First-principles data

MgCo4Ge6 (I-42m), (001) surface, 8.6 Å film by r²SCAN (remark: doubtful: the average over energy may be far from the value at the Fermi level itself, and can even change the other way) => density of states within about 0.2 eV of the Fermi energy 0.327 states/eV per atom
monoclinic Mg-Zn-In compound Mg₃ZnIn (110) (C2/m, #12), 8.1 Å thick by PBEsol (remark: doubtful) => density of states within about 0.2 eV of the Fermi energy 0.351 states/eV per atom
tetragonal Sc-Co-Pd compound Sc₃Co₂Pd (110) (P4/mmm, #123), 6.7 Å thick by r²SCAN (remark: doubtful) => density of states within about 0.2 eV of the Fermi energy 0.600 states/eV per atom
orthorhombic Sr-In compound SrIn₅ (Cmmm, #65) by r²SCAN => density of states within about 0.2 eV of the Fermi energy 0.364 states/eV per atom
orthorhombic titanium gallium silicide (Ti₂GaSi₃) (Amm2, #38), (010) face, 5.3 Å thick by r²SCAN => density of states within about 0.2 eV of the Fermi energy 0.875 states/eV per atom
monoclinic Mg-Cu compound MgCu₅ (100) (C2/m, #12), 3.9 Å thick by HSE06 => density of states within about 0.2 eV of the Fermi energy 0.268 states/eV per atom
rhombohedral Ir-Rh-Ni-Al compound IrRh₂Ni₂Al₅ (112̄0) (R3m, #160), 4.2 Å thick by r²SCAN => density of states within about 0.2 eV of the Fermi energy 0.506 states/eV per atom
tetragonal Sc-Ru-Pd compound Sc₂RuPd (110) (P4/mmm, #123), 6.8 Å thick by r2SCAN+SOC => density of states within about 0.2 eV of the Fermi energy 0.684 states/eV per atom
cubic Ti-Mn-Ru-Sn compound TiMnRuSn (110) (F4̄3m, #216), 8.7 Å thick by r²SCAN (remark: doubtful) => density of states within about 0.2 eV of the Fermi energy 0.610 states/eV per atom, degree of spin polarisation around EF -10.79 %, highest spin magnetic moment among all atomic sites 3.775 Bohr magnetons
SrPdSb (I41md) by PBEsol => density of states within about 0.2 eV of the Fermi energy 0.401 states/eV per atom, G_VRH 24.57 GPa, VRH Young's modulus 65.50 GPa, C11 87.23 GPa, C12 39.03 GPa, C13 58.03 GPa
tetragonal Mg-Y-Sc compound Mg₂Y₃Sc (101) (P4/mmm, #123), 10.4 Å thick by r2SCAN+SOC => density of states within about 0.2 eV of the Fermi energy 1.391 states/eV per atom
Ti3W3Al2 (R32) by PBEsol => density of states within about 0.2 eV of the Fermi energy 1.116 states/eV per atom, G_VRH 69.31 GPa, VRH Young's modulus 184.6 GPa, C11 271.5 GPa, C12 133.8 GPa, C13 139.5 GPa